DFT-PBEsol gives NiAs-type nickel bismuthide a volume of 18.9 Å³/atom.
DFT (LDA) predicts that Si5C3 [P-43m] has a theoretical gap between filled and empty levels of 0.000 eV.
DFT (r2SCAN) gives a (0001)-oriented surface of rhombohedral indium oxide (d_slab = 4.9 Å) a surface energy of 1.39 J/m2.
revTPSS predicts that a neutral native Y interstitial in cubic yttrium hexaboride [Pm-3m] (28-atom supercell, Y-rich conditions) (remark: doubtful: it includes the strain energy of another functional's geometry) has a defect formation energy of 4.29 eV.
DFT (r2SCAN) gives the neutral Sc vacancy in rock salt scandium nitride (supercell size: 32 atoms) (remark: doubtful: the moment doesn't fit the electron count, so bands are partly filled on this k-mesh) a net spin moment of the cell of 1.519 μB and a largest spin moment on one atom of 0.168 μB.
DFT (LDA) predicts that Cu5Ag3 [I4/mmm] has a density of states within about 0.4 eV of the Fermi level of 0.296 states/eV per atom.
optB86b-vdW predicts that a sheet of HfZrS2Se2 [C2/m] (2 layers) has an ionization energy of 5.83 eV.
DFT (r2SCAN) predicts that MgZn2Cd2O5 [Cm] (remark: doubtful: it includes the strain energy of another functional's geometry) has an energy of mixing from MgZn4O5 and MgCd4O5 in the Cm structure of 9.834 meV/atom.
DFT-PBEsol predicts that a (110)-oriented surface of Heusler LiIrGa2 (d_slab = 10.6 Å) has a surface energy of 1.15 J/m2.
DFT (LDA) predicts that orthorhombic Mo1 O8 Sn3 [Immm] has a density of states within about 0.4 eV of the Fermi level of 0.296 states/eV per atom.
HSE03 gives an isolated sheet of Hf1 S4 Se2 Sn3 Te2 (remark: doubtful: this k-mesh is coarse for a metal) a work function of 5.04 eV.
PBE+D3(BJ) predicts that a sheet of BiSbSe2Te [R3m] (2 layers) has a cleavage energy of 0.43 J/m2.